Q: What does ωB97X-D3(BJ) give for the gas-phase ligand exchange Ir(C2H4)2Cp + AlH3 → IrH(C2H4)2 + AlH2Cp?
A: The S(TS) − ΣS(isolated starting reactants) at 298 K and 1 bar for step 1 of 2 on the singlet path is -159.2 J/(mol K) and the zero-point energy contribution to the transition-state enthalpy relative to the separated reactants (singlet pathway, step 1 of 2) is 6.0 kJ/mol.

Q: What does PBEsol give for S substituting for Cu at the coincidence interface of Al-terminated θ-CuAl2(001) with Ti(0001) (one solute atom per 1.08 nm², matched at 3:15 surface cells, rotated by 15°, Ti strained by 0.1% and -3.6%) (remark: the same calculation in r2SCAN missed its lab check; an idealized interface, with no sites tried inside the Ti; the partner has distorted; the interface was relaxed in a higher electronic state; the conductor would break within itself first)?
A: The Rice-Wang embrittlement energy per solute atom, signed negative for embrittlers and positive for cohesion enhancers, solute ending up on the Ti fracture surface is -1.37 eV.

Task: estimate the PBE0-D3(BJ)/SMD//B3LYP-D4 with 12 explicit outer waters result for the aqueous equilibrium [VO2F2]⁻ + H2O ⇌ [VO2F2(OH)]²⁻ + H⁺ (remark: the same calculation in ωB97M-V/SMD missed its lab check; the method's mean absolute error on like measurements is 2.2 log units).
Answer: pKa value at 25 °C 8.4

Task: estimate the ωB97X-D3(BJ) result for gaseous NHCl (name: chlorohydridonitrogen).
Answer: harmonic wave number ν̃ of vibration 1 of 3 in order of increasing energy 808 1/cm, harmonic wave number ν̃ of vibration 2 of 3 in order of increasing energy 1299 1/cm and harmonic wave number ν̃ of vibration 3 of 3 in order of increasing energy 3407 1/cm